crystal; space group; theory; avg. NN distance at the Ca site (6 neighbors) [Å]
CaSnZn2O4; P2/m, #10; r²SCAN; 2.394
Ca2GeS3; C2/c; r²SCAN; 2.841
Ca6STeSe4; C2/m, #12; r²SCAN; 2.993